{"formula": "amorphous SiO2 surface with an OH density of 4.1 nm⁻²", "case": "reaction O-H* + MoO2Cl2 → O-MoO2Cl* + HCl at a full inhibitor layer of acetic acid (bound by AcOH + OH* → C2H3O2* + H2O; 3.4 per nm²), less one molecule per cell,, in-plane cell area 1.45 nm², pressure of the gas 10 Pa", "xc": "transition-state theory on r2SCAN+rVV10", "remark": "not checked against measurements; one patch of a glass that a learned potential made; the separated products may be too high; the slab has a lower form; with estimated vibrations", "EA (Arrhenius) for volatile product desorption at 400 °C [eV]": 0.39, "base-10 logarithm of the Arrhenius A factor for release of the gaseous product from the surface, in s⁻¹, at 400 °C": 15.4, "decadic logarithm of the rate constant for release of the gaseous product from the surface in s⁻¹ at 400 °C": 12.5}
{"formula": "amorphous Al2O3 surface with an OH density of 7.2 nm⁻²", "case": "reaction O-H* + Si(nPr)Cl3 → O-Si(nPr)Cl2* + HCl (Si(nPr)Cl3 = trichloro(propyl)silane), in-plane cell area 1.11 nm², pressure of the gas 10 Pa", "xc": "transition-state theory on rev-vdW-DF2//r2SCAN+rVV10", "remark": "not checked against measurements; one patch of a glass that a learned potential made; other bonds change too; the slab has a lower form", "EA (Arrhenius) for volatile product desorption at 250 °C [eV]": 0.38, "decadic logarithm of the rate constant for release of the gaseous product from the surface in s⁻¹ at 250 °C": 11.6}
{"formula": "amorphous Si3N4 with 4.3 NH2 and 4.3 NH per nm²", "case": "reaction NH2* + OctPO3H2 → C8H18O3P* + NH3 (OctPO3H2 = octylphosphonic acid), 2.33 nm² cell, gas at 10 Pa", "xc": "transition-state theory on optB88-vdW//r2SCAN+rVV10", "remark": "not checked against measurements; its edge-sharing tetrahedra may be unusually reactive; one patch of a glass that a learned potential made; other bonds change too; the slab has a lower form; with estimated vibrations", "EA (Arrhenius) for volatile product desorption at 250 °C [eV]": 0.74, "decadic logarithm of the rate constant for release of the gaseous product from the surface in s⁻¹ at 250 °C": 9.1}
{"formula": "amorphous HfO2 surface with an OH density of 6.7 nm⁻²", "case": "reaction O-H* + AlMe3 → O-AlMe2* + CH4 (AlMe3 = trimethylaluminium), in-plane cell area 1.19 nm², pressure of the gas 10 Pa", "xc": "transition-state theory on rev-vdW-DF2//r2SCAN+rVV10", "remark": "not checked against measurements; one patch of a glass that a learned potential made", "EA (Arrhenius) for volatile product desorption at 250 °C [eV]": 0.08, "decadic logarithm of the rate constant for release of the gaseous product from the surface in s⁻¹ at 250 °C": 12.0}